Simulation summary

Calculations on a surface W atom (bonded to H, 2 O and 10 W; 1.1 Å below the adsorbate-free surface's top heavy atom) beside the adsorbed product of the step N2H4 → NHNH2* + H* (N2H4 dissociates at a bond to H) on W(110), with half a layer of O in threefold hollows (2×1) (coverage 0.88 per nm²) with PBEsol ΔSCF on r²SCAN+rVV10 geometries (remark: its lab check passed, but had no case like this; the product may have lower forms) yield a W 4f7/2 core-level binding energy relative to E_F (calibrated against one experimental peak) of 31.77 eV and a binding energy offset of the tungsten 4f7/2 photoemission peak from the substrate's own peak of 0.38 eV.

Calculations on a W atom (bonded to 1 C at 2.03 Å, 1 O at 2.55 Å and 9 W at 2.65 to 3.19 Å; bonded to the added C; in the electrode's outer plane) at C on O's site (1.5 Å outside the electrode's outer plane) in a stack of W(110)/m-HfO₂(010)/W(110) stack with 5.6 extra O atoms per nm² with PBEsol ΔSCF on r²SCAN geometries (remark: atoms' shifts narrowly missed their lab check; one small model of the interface) yield a Fermi-level-referenced W 4f7/2 binding energy (calibrated with one measured line) of 31.02 eV, a ΔBE of W 4f (reference: mean line inside the electrode, defect absent) of -0.12 eV, a W 4f initial-state shift with respect to the average binding energy in the electrode interior of the defect-free stack of 0.00 eV and a W 4f final-state shift vs. the mean peak position in the electrode interior in the absence of the defect of -0.12 eV.